{"formula": "(110) tetragonal Ru5Pt4 surface", "sg": "I4/mmm", "case": "11.5 Å film", "xc": "DFT-PBEsol", "E_vac − E_F [eV]": 5.33}
{"formula": "(110) orthorhombic Zr5In3 surface", "sg": "Fmmm", "case": "7.6 Å film", "xc": "DFT-HSE06", "E_vac − E_F [eV]": 4.17}
{"formula": "Sc3RhGaAl2Sn2", "case": "(010) film, about 12 Å thick ({10-10} on the underlying hexagonal axes), with Hf for the outermost Sc", "xc": "DFT-r2SCAN", "E_vac − E_F [eV]": 3.89}
{"formula": "(10-11) rhombohedral Y4Ir2Pd surface", "sg": "R-3m", "case": "4.1 Å film", "xc": "r2SCAN+D3(BJ)-ATM", "E_vac − E_F [eV]": 2.35}
{"formula": "(110) tetragonal Mg4ZnIn5 surface", "sg": "P4/mmm", "case": "4.5 Å film", "xc": "DFT-HSE06", "remark": "doubtful", "E_vac − E_F [eV]": 3.95}
{"formula": "(100) tetragonal CoIn5 surface", "sg": "I4/mcm", "case": "10.4 Å film", "xc": "DFT-PBEsol", "E_vac − E_F [eV]": 4.05}
{"formula": "orthorhombic NbNiTe5", "sg": "Cmcm", "case": "nanosheet, 1 layer", "xc": "BEEF-vdW", "E_vac − E_F [eV]": 4.98}
{"formula": "(11-20) rhombohedral CoNi3Cu3 surface", "sg": "R3m", "case": "4.9 Å film", "xc": "DFT-PBEsol", "E_vac − E_F [eV]": 4.57}
{"formula": "(110) tetragonal Ti2FeIn surface", "sg": "P4/mmm", "case": "4.1 Å film", "xc": "MS-B86bl", "E_vac − E_F [eV]": 4.17}
{"formula": "(100) monoclinic V5Ru2 surface", "sg": "C2/m", "case": "9.3 Å film", "xc": "DFT-HSE06", "E_vac − E_F [eV]": 3.97}
{"formula": "Sr4ZnIn", "case": "(110) surface slab, about 8 Å thick", "xc": "DFT-HSE06", "E_vac − E_F [eV]": 2.84}
{"formula": "(11-20) rhombohedral LaNiCuGa surface", "sg": "R3m", "case": "6.3 Å film", "xc": "r2SCAN+rVV10", "E_vac − E_F [eV]": 3.56}